DFT results

formula & space group & case & method & remark & result \\
\hline
AlAs$_4$In$_3$ & P3m1 & biaxial ε$_∥$ = +1.5%, (0001) plane & DFT-PBEsol & - & calculated band gap 0.0 eV \\
Cd$_4$S$_2$SeTe & R3m & - & hybrid DFT (HSE06) & - & calculated smallest direct gap 0.778 eV \\
Al$_2$GeO$_6$Zn & R3 & using the ZnAl$_2$SnO$_6$ cell parameters & DD-r2SCANH & - & calculated band gap 6.4 eV \\
Fe$_2$Ga$_2$S$_5$ & P$\bar{3}$m1 & +2.4% strain along the [11$\bar{2}$0] axis, no transverse cell relaxation & hybrid DFT (HSE06) & not the ground state & calculated band gap 1.5 eV \\